crystal & symmetry & case & functional & remark & fault energy per unit area [mJ/m²] \\
\hline
IrAl & #221 & antiphase domain boundary on (110), with a shift of 1/2[1-11], after sliding sideways from the ideal structure, under 3% tensile strain along the plane's normal, counting the work against that constant stress & RPBE on r2SCAN geometries & the same calculation in r2SCAN missed its lab check & 211 \\
InAs & P63mc & inversion domain boundary of Holt's type on (10-10), after sliding sideways from the ideal structure & HSE06 on r2SCAN geometries & not checked against measurements; the cell has little or no gap & 417 \\
indium antimonide (InSb) & #216 & (111) ISF, under 3% compressive strain along the plane's normal, counting the work against that constant stress & PBEsol on r2SCAN geometries & not checked against measurements & 43.0 \\
aluminum arsenide (AlAs) & #216 & (111) ISF, under 3% tensile strain along the plane's normal, counting the work against that constant stress & LDA on r2SCAN geometries & not checked against measurements & 12.2 \\
cobalt aluminide (CoAl) & #221 & antiphase domain boundary on (110), with a shift of 1/2[1-11], after sliding sideways from the ideal structure, under 3% tensile strain along the plane's normal, counting the work against that constant stress & LDA on r2SCAN geometries & the same calculation in r2SCAN missed its lab check & 937 \\
GaP & F-43m & antiphase boundary on (110), after sliding sideways from the ideal structure, under 3% compressive strain along the plane's normal, counting the work against that constant stress & LDA on r2SCAN geometries & not checked against measurements & 508 \\
zinc oxide (ZnO) & #186 & growth-type intrinsic stacking fault (I1) on (0001), with 10×10²⁰ free electrons per cm³ & PBEsol on r2SCAN geometries & not checked against measurements & 22.8 \\
cadmium telluride (CdTe) & #216 & CTB on (111), a rotation twin & PBEsol on r2SCAN geometries & not checked against measurements & 5.9 \\